Calculated properties

crystal	case	method	remark	thermodynamic threshold (T = 0 K) [eV]
dipolar dissociation (DD) channel e + CF3CH2 → H⁻ + [CF3CH]⁺ + e (gas phase, rearranged cation)	parent molecule: 2,2,2-trifluoroethyl radical	B2GP-PLYP-D3(BJ)//ωB97X-D3(BJ)	not checked against measurements	11.89